DFT results

Q: What does hybrid DFT (HSE06) give for the (100) surface of In6P5As in C2, #5 (6.3 Å thick layer)?
A: The ⟨dNN⟩ is 2.539 angstrom, the extent of the slab's atomic coordinates along the surface normal is 4.616 angstrom and the minimum interatomic distance is 2.516 angstrom.

Task: estimate the hybrid DFT (HSE06) result for the (010) surface of MgCa2S3 in Immm, #71 (13.8 Å thick layer).
Answer: ⟨dNN⟩ 2.691 angstrom, extent of the slab's atomic coordinates along the surface normal 11.23 angstrom and minimum interatomic distance 2.569 angstrom

Task: estimate the DFT-PBEsol result for a (11-20) thin film of Ir2YO6 (about 10 Å thick, orientation given in the ordered crystal's axes, with sulfur in place of the outermost oxygen).
Answer: ⟨dNN⟩ 2.043 angstrom, vertical distance between the top and bottom atoms 10.60 angstrom and substituent–host NN distance in the slab 2.214 angstrom

Q: What does hybrid DFT (HSE06) give for the (11-20) surface of ordered Mg0.2Cd0.4Zn0.4Se in R3m, #160 (4.1 Å thick layer)?
A: The ⟨dNN⟩ is 2.464 angstrom, the extent of the slab's atomic coordinates along the surface normal is 2.721 angstrom and the minimum interatomic distance is 2.379 angstrom.